Simulation summary

| compound | symmetry | case | theory | computed bandgap [eV] |
|---|---|---|---|---|
| SnGaSe$_{3}$ | No. 162 | +0.75% biaxial strain in the (0001) plane | HSE06+D3(BJ) | 0.48 |
| ZrHfSe$_{3}$Te | No. 156 | - | HSE06+D3(BJ) | 0.00 |
| V$_{2}$RbCsN$_{4}$ | No. 216 | -2% uniaxial strain along [110] | HSE06 | 1.27 |
| IrKTe$_{2}$ | No. 164 | - | HISS | 1.85 |